Simulation summary

According to r2SCAN+rVV10 + harmonic transition-state theory, an O dangling bond (backed by three Hf) near the interface of amorphous HfO2 on monolayer MoS2 (1.8 Å into the amorphous HfO2 from interface 1, total charge 0, reaction: O-H → bare O + H on a nearby anion) (remark: one path at one site in one model; only H's modes are counted; no tunnelling; not checked against measurements) has a deuterium kinetic isotope effect (k_H/k_D) on the forward rate constant at 125 °C of 3.7, a deuterium kinetic isotope effect (k_H/k_D) on the forward rate constant at 400 °C of 2.4, a H/D KIE for the reverse step at 125 °C of 3.2 and a H/D KIE for the reverse step at 400 °C of 2.1.

At the r2SCAN + harmonic transition-state theory level, a Ge-centred dangling bond with Si₂Ge back-bonds near the SiO2/Si0.5Ge0.5(001) interface with Si0.5Ge0.5 at its own relaxed lattice constant (0.5 Å into the Si0.5Ge0.5 from interface 2, total charge +1, reaction: Ge-H + H on an anion → bare Ge + H2) (remark: one path at one site in one model; only H's modes are counted; no tunnelling; the same calculation in HSE06 missed its lab check) shows a deuterium kinetic isotope effect (k_H/k_D) on the forward rate constant at 125 °C of 3.7, a deuterium kinetic isotope effect (k_H/k_D) on the forward rate constant at 400 °C of 2.3, a H/D KIE for the reverse step at 125 °C of 2.0 and a H/D KIE for the reverse step at 400 °C of 1.9.

At the r2SCAN + harmonic transition-state theory level, a regular Hf-O bond near the interface of HfSiO4 on Si(001) (1.4 Å into the amorphous HfSiO4 from interface 1, the upper (001) face of Si against HfSiO4, total charge 0, reaction: Hf-O + H2 → Hf-H + H-O) (remark: one path at one site in one model; only H's modes are counted; no tunnelling; not checked against measurements) shows a deuterium kinetic isotope effect (k_H/k_D) on the forward rate constant at 125 °C of 0.8, a deuterium kinetic isotope effect (k_H/k_D) on the forward rate constant at 400 °C of 1.3, a H/D KIE for the reverse step at 125 °C of 1.2 and a H/D KIE for the reverse step at 400 °C of 1.3.

At the r2SCAN + harmonic transition-state theory level, a gallium dangling bond back-bonded to three nitrogen atoms near the interface of Al2O3 with the (0001) surface of Al0.25Ga0.75N (0.9 Å into the Al0.25Ga0.75N from interface 1, the Ga face, (0001), of Al0.25Ga0.75N against Al2O3, total charge 0, reaction: Ga-H → bare Ga + H on a nearby anion) (remark: one path at one site in one model; only H's modes are counted; no tunnelling; not checked against measurements) shows a deuterium kinetic isotope effect (k_H/k_D) on the forward rate constant at 125 °C of 1.7, a deuterium kinetic isotope effect (k_H/k_D) on the forward rate constant at 400 °C of 1.6, a H/D KIE for the reverse step at 125 °C of 3.3 and a H/D KIE for the reverse step at 400 °C of 2.2.

According to r2SCAN + harmonic transition-state theory, a regular Si-O bond near the interface of SiO2 on Si0.75Ge0.25(001) strained to Si (0.6 Å into the Si0.75Ge0.25 from interface 1, total charge 0, reaction: Si-O + NH3 → Si-NH2 + H-O) (remark: one path at one site in one model; the bonds that change differ from those named; only H's modes are counted; no tunnelling; not checked against measurements) has a deuterium kinetic isotope effect (k_H/k_D) on the forward rate constant at 125 °C of 4.1, a deuterium kinetic isotope effect (k_H/k_D) on the forward rate constant at 400 °C of 2.4, a H/D KIE for the reverse step at 125 °C of 3.4 and a H/D KIE for the reverse step at 400 °C of 2.3.